Simulation summary

interstitial O near the interfaces of the Si(001)/SiO$_2$/Hf$_{0.5}$Zr$_{0.5}$O$_2$ stack, d = 0.6 Å into Si from interface 1, upper SiO$_2$/Si(001) face, 2-fold Si coordination for q = 0, 2-fold for q = -2
functional: r2SCAN
remark: one site in one model; its rebonding leaves an atom further out short of a bond; the defect moves or rebonds away from this site; not converged with the cell's size; its depth differs with its charge; the same calculation in HSE06 missed its lab check
effective correlation energy U (negative for negative-U behavior), charge state -1: -0.62 eV

Si vacancy near the SiO$_2$/relaxed Si$_{0.25}$Ge$_{0.75}$(001) interface, 1.0 Å into the Si0.25Ge0.75 from interface 1, at a site bonded to 1 Ge + 1 O + 2 Si
functional: TASK
remark: one site in one model; a nearby site is lower; a lower state of another sort isn't counted; includes a wider rearrangement of the stack; its rebonding leaves an atom further out short of a bond; not converged with the cell's size; the same calculation in HSE06 missed its lab check
effective correlation energy U (negative for negative-U behavior), charge state -1: 0.56 eV

interstitial C atom in the vicinity of the a-HfO$_2$/a-InGaZn$_4$O$_7$ interface, 4.5 Å into the amorphous InGaZn4O7 from interface 2, bonded to 3 O at charge +4, bonded to 1 Ga + 2 O at charge +2
functional: HSE06
remark: one site in one model; includes a wider rearrangement of the stack; the defect moves or rebonds away from this site; not converged with the cell's size; this method missed its lab check
effective correlation energy U (negative for negative-U behavior), charge state +3: -0.70 eV

Al$_2$O$_3$/Al$_{0.25}$Ga$_{0.75}$N(0001) with N_O near the interface, interface 2, Al$_{0.25}$Ga$_{0.75}$N (000-1) (N face)/amorphous Al$_2$O$_3$, d = 1.7 Å into the Al$_2$O$_3$, site bonded to 3 Al atoms
functional: r2SCAN
remark: one site in one model; includes a wider rearrangement of the stack; not converged with the cell's size; the same calculation in HSE06 missed its lab check
effective correlation energy U (negative for negative-U behavior), charge state +1: -0.83 eV

H interstitial close to the Ge(111)/GeO$_2$ interface, on the a-GeO$_2$ side, 1.5 Å from interface 1, bonds to O: 1 at charge +1, 1 at charge -1
functional: r2SCAN
remark: one site in one model; the H stays a proton, with its electrons on the stack's own atoms; the same calculation in HSE06 missed its lab check
effective correlation energy U (negative for negative-U behavior), charge state 0: 0.04 eV

near-interface Ge vacancy in SiO$_2$/Ge(001), 3.4 Å into the Ge from interface 1, at a site bonded to 4 Ge
functional: HISS
remark: one site in one model; not converged with the cell's size; the same calculation in HSE06 missed its lab check
effective correlation energy U (negative for negative-U behavior), charge state -2: 0.58 eV
effective correlation energy U (negative for negative-U behavior), charge state -3: 0.36 eV

carbon vacancy close to the interface between a SiO$_2$ overlayer and 4H-SiC(1-100), 4-fold Si-coordinated site in 4H-SiC, 1.2 Å away from interface 2
functional: HSE06
remark: one site in one model; not converged with the cell's size; this method missed its lab check
effective correlation energy U (negative for negative-U behavior), charge state +1: -0.10 eV

interstitial iron near the Si(001)/SiO$_2$ interface (model 2), d = 1.5 Å into Si from interface 1, O-bonded (4) for q = +2, Si-bonded (6) for q = -2
functional: HISS
remark: one site in one model; includes a wider rearrangement of the stack; the defect moves or rebonds away from this site; a charge may be bound only by the small cell; its depth differs with its charge
effective correlation energy U (negative for negative-U behavior), charge state +1: 1.45 eV

interstitial H near the HfO$_2$/GaN(0001) interface, N-face (000-1) GaN against HfO$_2$, interface 2, 2.4 Å into the GaN, neighbours 1 N (charge +1) or 3 Ga (charge -1)
functional: r2SCAN
remark: one site in one model; its depth differs with its charge; the same calculation in HSE06 missed its lab check
effective correlation energy U (negative for negative-U behavior), charge state 0: -3.85 eV

interstitial O near the interface of amorphous ZrO2 on amorphous Al2O3, 4.3 Å into the amorphous ZrO2 from interface 1, bonded to 1 O + 2 Zr at charge +2, bonded to 3 Zr at charge -2
functional: HISS
remark: one site in one model; includes a wider rearrangement of the stack; the defect moves or rebonds away from this site; its depth differs with its charge; the same calculation in HSE06 missed its lab check
effective correlation energy U (negative for negative-U behavior), charge state +1: 0.02 eV

near-interfacial silicon vacancy in a SiO$_2$/Si$_{0.75}$Ge$_{0.25}$ heterostructure ((001) orientation, Si$_{0.75}$Ge$_{0.25}$ strained in plane to match silicon), 0.9 angstroms inside the Si$_{0.75}$Ge$_{0.25}$ from interface 1, at a site with 2 O and 2 Si bonds
functional: HSE06
remark: one site in one model; the defect moves or rebonds away from this site; includes a wider rearrangement of the stack; its rebonding leaves an atom further out short of a bond; not converged with the cell's size; this method missed its lab check
effective correlation energy U (negative for negative-U behavior), charge state -1: 0.42 eV

near-interface Ga vacancy, SiO$_2$ on the polar faces of GaN, d = 1.2 Å from interface 2 into GaN, (000-1) N-face of GaN abutting SiO$_2$, NN: 4 N
functional: TASK
remark: one site in one model; includes a wider rearrangement of the stack; not converged with the cell's size; the same calculation in HSE06 missed its lab check
effective correlation energy U (negative for negative-U behavior), charge state +3: 0.80 eV
effective correlation energy U (negative for negative-U behavior), charge state +2: 0.48 eV
effective correlation energy U (negative for negative-U behavior), charge state +1: 0.56 eV

interstitial O atom in the vicinity of the a-Al$_2$O$_3$/a-In$_3$GaZn$_2$O$_8$ interface, host a-Al$_2$O$_3$, depth from interface 1: 1.3 Å, bonded neighbors: 2 O at q = +2, 3 Al at q = -2
functional: HISS
remark: one site in one model; includes a wider rearrangement of the stack; the defect moves or rebonds away from this site; not converged with the cell's size; its depth differs with its charge; the same calculation in HSE06 missed its lab check
effective correlation energy U (negative for negative-U behavior), charge state 0: 0.90 eV
effective correlation energy U (negative for negative-U behavior), charge state -1: -1.15 eV

V_Al near the interface of coherently strained Al$_{0.25}$Ga$_{0.75}$N on GaN(0001), distance 4.2 Å into the Al$_{0.25}$Ga$_{0.75}$N from interface 1, Ga-face GaN(0001) against Al$_{0.25}$Ga$_{0.75}$N, site coordinated by 4 N
functional: TASK
remark: one site in one model; the defect moves or rebonds away from this site; a broken-symmetry spin state; the same calculation in HSE06 missed its lab check
effective correlation energy U (negative for negative-U behavior), charge state +2: -0.87 eV
effective correlation energy U (negative for negative-U behavior), charge state +1: 0.31 eV

near-interface Si vacancy in Si$_2$N$_2$O/Si(001), 3.5 Å into the Si from interface 2, at a site bonded to 4 Si
functional: HSE06
remark: one site in one model; a nearby site is lower; a lower state of another sort isn't counted; includes a wider rearrangement of the stack; the carrier is trapped on other atoms nearby; its rebonding leaves an atom further out short of a bond; not converged with the cell's size; this method missed its lab check
effective correlation energy U (negative for negative-U behavior), charge state 0: 0.37 eV

a Si vacancy near the interface of Al2O3 on 4H-SiC(0001), 0.8 Å into the 4H-SiC from interface 1, the Si face, (0001), of 4H-SiC against Al2O3, at a site bonded to 3 C + 1 O
functional: TASK
remark: one site in one model; the defect moves or rebonds away from this site; includes a wider rearrangement of the stack; a broken-symmetry spin state; the same calculation in HSE06 missed its lab check
effective correlation energy U (negative for negative-U behavior), charge state 0: -1.47 eV
effective correlation energy U (negative for negative-U behavior), charge state -1: 0.87 eV

interstitial C atom in the vicinity of the a-SiO$_2$/a-InGaZnO$_4$ interface, interface 2, 1.4 Å into a-InGaZnO$_4$, charge +2: bonded to 1 Ga + 2 O, charge 0: bonded to 2 O + 1 Zn
functional: HSE06
remark: one site in one model; includes a wider rearrangement of the stack; the defect moves or rebonds away from this site; not converged with the cell's size; this method missed its lab check
effective correlation energy U (negative for negative-U behavior), charge state +1: -1.67 eV

V_O near the m-ZrO$_2$(001)/a-SiO$_2$ interface, at a depth of 0.6 Å in amorphous SiO$_2$ from interface 2, with 1 Si and 1 Zr nearest neighbors
functional: HSE06
remark: one site in one model; not converged with the cell's size; this method missed its lab check
effective correlation energy U (negative for negative-U behavior), charge state +1: -0.99 eV

V_As defect in the vicinity of the interface between HfO$_2$ and the In-terminated (001) surface of InAs, 8.1 Å into the InAs from interface 1, the upper cation-terminated (001) face of InAs against HfO$_2$, site bonded to 4 In
functional: HISS
remark: one site in one model; includes a wider rearrangement of the stack; not converged with the cell's size; the same calculation in HSE06 missed its lab check
effective correlation energy U (negative for negative-U behavior), charge state -2: -0.30 eV

N on O's site near the interface of Al2O3 on GaN(0001), 0.8 Å into the amorphous Al2O3 from interface 1, the Ga face, (0001), of GaN against Al2O3, at a site bonded to 2 Al + 1 Ga
functional: TASK
remark: one site in one model; the same calculation in HSE06 missed its lab check
effective correlation energy U (negative for negative-U behavior), charge state 0: 0.45 eV

Ga-vacancy defect near the interface of a pseudomorphically strained Al$_{0.5}$Ga$_{0.5}$N epilayer on GaN(0001), 3.5 Å inside Al$_{0.5}$Ga$_{0.5}$N, measured from interface 2 with the N-polar (000-1) face of GaN, bonded to 4 N
functional: TASK
remark: one site in one model; the defect moves or rebonds away from this site; a broken-symmetry spin state; the same calculation in HSE06 missed its lab check
effective correlation energy U (negative for negative-U behavior), charge state +2: -1.05 eV
effective correlation energy U (negative for negative-U behavior), charge state +1: 0.61 eV

interstitial O atom in the vicinity of the a-HfO$_2$/a-InGa$_3$Zn$_2$O$_8$ interface, 0.3 Å past interface 1 into the amorphous InGa$_3$Zn$_2$O$_8$, for q = +1 bound to 1 O + 2 Zn, for q = -2 bound to 2 Hf + 2 Zn
functional: TASK
remark: one site in one model; includes a wider rearrangement of the stack; not converged with the cell's size; the same calculation in HSE06 missed its lab check
effective correlation energy U (negative for negative-U behavior), charge state 0: 0.79 eV

near-interface V_O, amorphous HfO$_2$ on 1L WSe$_2$, interface 1, depth 6.3 Å into a-HfO$_2$, 3 hafnium neighbors
functional: HSE06+D3(BJ)
remark: one site in one model; a nearby site is lower; a lower state of another sort isn't counted; includes a wider rearrangement of the stack; not converged with the cell's size; a lower structure may be missing; this method missed its lab check
effective correlation energy U (negative for negative-U behavior), charge state +1: -0.17 eV

interstitial O atom in the vicinity of the a-HfO$_2$/a-In$_2$O$_3$ interface, inside the amorphous HfO$_2$ film, 2.5 Å off interface 1, +2 state bonded to 2 hafnium and 1 oxygen, -2 state bonded to 3 hafnium
functional: TASK
remark: one site in one model; the defect moves or rebonds away from this site; the same calculation in HSE06 missed its lab check
effective correlation energy U (negative for negative-U behavior), charge state 0: 0.73 eV